First-principles data

Compound; Symmetry; Case; Method; Remark; Indium-115 isotropic HFC constant [MHz]; Anisotropic ¹¹⁵In hyperfine interaction constant b (A∥ = a + 2b) [MHz]
bixbyite In2O3; #206; interstitial N atom (N_{i}), charge +1, spin 1, about C1 symmetry, nucleus: In with 5 O at 2.07 to 2.22 Å and 1 N at 2.42 Å, 2.42 Å from the atom with the most spin; r²SCAN on HSE06 geometries; the isotropic part lacks core polarization; 26.5; 7.55